Task: estimate the DFT-PBEsol result for Pd5Al3 (Pbam) (r2SCAN structure, axes c < a < b).
Answer: areal ballistic conductance for transport normal to the (001) plane 0.465 ×10¹⁵ S/m², areal ballistic conductance for transport normal to the (100) plane 0.399 ×10¹⁵ S/m², areal ballistic conductance for transport normal to the (010) plane 0.420 ×10¹⁵ S/m², areal ballistic conductance for transport normal to the (110) plane 0.402 ×10¹⁵ S/m², areal ballistic conductance for transport normal to the (101) plane 0.432 ×10¹⁵ S/m² and areal ballistic conductance for transport normal to the (011) plane 0.467 ×10¹⁵ S/m²

Task: estimate the LC-ωPBE-D3(BJ)/SMD//B3LYP-D4 result for the aqueous reaction H2O + H16GeSi9 (SMILES [SiH2]1[SiH]2[SiH2][SiH]3[SiH2][SiH]1[SiH2][GeH]([SiH2]2)[SiH2]3) → H18GeOSi9 (SMILES [OH][GeH]1[SiH2][SiH]2[SiH2][SiH]([SiH3])[SiH2][SiH]([SiH2]2)[SiH2]1) (undissociated molecules at 1 mol/L in pure water, no explicit solvent) (remark: checked against only a few measurements).
Answer: reaction Gibbs energy Δ_rG at 25 °C 52.6 kJ mol⁻¹

Q: What does CCSD(T)//ωB97X-D3(BJ) give for the gas-phase dissociative electron attachment e⁻ + Te(SiH3) → Te⁻ + SiH3 (remark: not checked against measurements)?
A: The 0 K thermochemical limit for the reaction is 0.70 eV.

Task: estimate the r²SCAN+rVV10 result for wurtzite-type AlN with gadolinium substituted on 4.17% of the cation sites (unstressed single-domain crystal, disorder represented by a single Al46Gd2N48 quasirandom cell).
Answer: piezoelectric tensor component e33 at fixed internal coordinates -0.46 C/m2, ionic contribution to the piezoelectric coefficient e33 2.00 C/m2 and clamped-ion elastic stiffness C33 455 GPa